Computed values

formula; symmetry; theory; reflectance (450 nm) [%]; reflectance (550 nm) [%]; reflectance (633 nm) [%]; reflectance (650 nm) [%]
Nb6PtAl intermetallic; #200; DFT (r2SCAN); 63; 63; 65; 66